Calculated properties

crystal, symmetry, theory, remark, highest phonon wavenumber at q = 0 (without LO–TO splitting) [1/cm]
rhombohedral CdPbBr6, R-3, SevenNet-l3i5 (machine-learned potential), without LO-TO splitting, 140
monoclinic Rb2SrPb2Se4, C2/m, HSE, without LO-TO splitting, 180
orthorhombic YLuO3, Pnma, GGA-PBEsol, without LO-TO splitting, 649
rhombohedral NaNbS3, R-3, GGA-PBEsol, without LO-TO splitting, 402